Computed values

* monoclinic ordered Hf₂.₅Zr₀.₅N₂ (C2/m): DFT-r2SCAN bulk modulus 212 GPa
* monoclinic Pd₅Ge₂ (C2/c): DFT-r2SCAN bulk modulus 144 GPa
* orthorhombic HoBiSe₃ (Pnma): r2SCAN+rVV10 bulk modulus 44 GPa
* hexagonal Ta₂Fe₃Ge (P6₃/mmc): DFT-r2SCAN bulk modulus 191 GPa
* monoclinic tetraarsenic pentasulfide (P2₁/m): r2SCAN+D4 bulk modulus 13 GPa
* tetragonal K₂ZnSnTe₄ (I-42m): r2SCAN+rVV10 bulk modulus 22 GPa
* hexagonal Cu₆ZnSi (P-6m2): DFT-r2SCAN bulk modulus 159 GPa
* tetragonal palladium monotelluride (P4₂/m): r2SCAN+rVV10 bulk modulus 89 GPa
* CdGa2GeN4 (I-42m): DFT-r2SCAN bulk modulus 180 GPa
* GdCoAl5 (Cmcm): r2SCAN+rVV10 bulk modulus 81 GPa
* Cu3SnP7 (P21/m): DFT-r2SCAN bulk modulus 61 GPa
* PdAs2 (Pa-3): r2SCAN+rVV10 bulk modulus 128 GPa
* Sc5As4Se (Immm): r2SCAN+rVV10 bulk modulus 94 GPa
* tetragonal Sc₂RhGa (P4/mmm): r2SCAN+rVV10 bulk modulus 113 GPa
* rock salt yttrium nitride: DFT-r2SCAN bulk modulus 170 GPa
* trigonal La₂Pd₆Zn (P-3m1): DFT-r2SCAN bulk modulus 115 GPa
* Ta3Mo2 (R-3m): DFT-r2SCAN bulk modulus 231 GPa
* ReSbO6 (P21/m): r2SCAN+rVV10 bulk modulus 82 GPa
* trigonal RbLiPbF₆ (P-31c): r2SCAN+rVV10 bulk modulus 29 GPa
* trigonal Rh₂Cu (P-3m1): r2SCAN+D4 bulk modulus 244 GPa
* hexagonal SrPdSi (P6₃/mmc): DFT-r2SCAN bulk modulus 71 GPa
* orthorhombic Ca₂Zn₅Si (Amm2): DFT-r2SCAN bulk modulus 61 GPa
* rhombohedral Sb₂Se₂S (R-3m): r2SCAN+D4 bulk modulus 33 GPa
* tetragonal SrIr₄Ga₂Ge₄ (I-42m): DFT-r2SCAN bulk modulus 152 GPa